{"formula": "NiSi2", "sg": "Fm-3m", "case": "+5.4% shear strain between [001] and [110]", "xc": "DFT-PBE", "density of states within about 0.2 eV of the Fermi level [states/eV per atom]": 0.313, "mean Fermi velocity [10⁵ m/s]": 6.375, "energy relative to the unstrained cell [meV/atom]": 8.322, "shear stress [GPa]": 3.759}
{"formula": "NiCoSi4", "sg": "P4/mmm", "case": "at 1.5 GPa", "xc": "DFT (r2SCAN)", "density of states within about 0.2 eV of the Fermi level [states/eV per atom]": 0.171}
{"formula": "ordered Si0.5Sn0.5", "sg": "R-3m", "xc": "LAK", "density of states within about 0.2 eV of the Fermi level [states/eV per atom]": 0.144}
{"formula": "TiHfSi", "sg": "P63/mmc", "case": "-1.2% biaxial strain in the (0001) plane", "xc": "DFT-PBEsol", "remark": "doubtful", "density of states within about 0.2 eV of the Fermi level [states/eV per atom]": 0.368}
{"formula": "Ni2InAl", "sg": "P4/mmm", "xc": "PW91", "density of states within about 0.2 eV of the Fermi level [states/eV per atom]": 0.445, "mean Fermi velocity [10⁵ m/s]": 6.992}
{"formula": "YAl2Si2", "sg": "P-3m1", "case": "+1.2% uniaxial strain along [1-100]", "xc": "PW91", "density of states within about 0.2 eV of the Fermi level [states/eV per atom]": 0.327}
{"formula": "ZrSi3Ge4", "sg": "Pmm2", "xc": "DFT-PBE", "density of states within about 0.2 eV of the Fermi level [states/eV per atom]": 0.177}
{"formula": "MoPAs", "sg": "Cm", "xc": "DFT-PBEsol", "density of states within about 0.2 eV of the Fermi level [states/eV per atom]": 0.279}
{"formula": "InNiSi", "sg": "I4mm", "xc": "PW91", "density of states within about 0.2 eV of the Fermi level [states/eV per atom]": 0.538, "mean Fermi velocity [10⁵ m/s]": 7.794}
{"formula": "RhHfGe", "sg": "P-62m", "case": "+2% uniaxial strain along [0001]", "xc": "revTPSS", "density of states within about 0.2 eV of the Fermi level [states/eV per atom]": 0.588}
{"formula": "SnSi3C2Ge2", "sg": "Cm", "xc": "DFT-PBEsol", "density of states within about 0.2 eV of the Fermi level [states/eV per atom]": 0.243}
{"formula": "HfTaN2", "sg": "P-6m2", "case": "at 2 GPa", "xc": "PW91", "density of states within about 0.2 eV of the Fermi level [states/eV per atom]": 0.320, "mean Fermi velocity [10⁵ m/s]": 4.947}
{"formula": "Pd2BaP2", "sg": "P4/mmm", "case": "on the lattice of BaPd2As2", "xc": "DFT-PBE", "density of states within about 0.2 eV of the Fermi level [states/eV per atom]": 0.270}
{"formula": "Ga4N2PAs", "sg": "Pm", "xc": "PBEsol+D3(BJ)", "density of states within about 0.2 eV of the Fermi level [states/eV per atom]": 0.107}
{"formula": "CoZrP2", "sg": "P4/nmm", "xc": "DFT-PBEsol", "density of states within about 0.2 eV of the Fermi level [states/eV per atom]": 0.618}
{"formula": "SnReTe4", "sg": "P3m1", "xc": "r²SCAN+rVV10", "density of states within about 0.2 eV of the Fermi level [states/eV per atom]": 0.808}